DFT results

compound  space group  case  functional  Bader charge of the Au atom (defect charge +3) [e]  Bader charge of the Au atom (defect charge +1) [e]  Bader charge of the Au atom (defect charge -1) [e]
stibnite Sb2S3  Pnma  interstitial Au  r2SCAN+rVV10  0.27  0.11  -0.23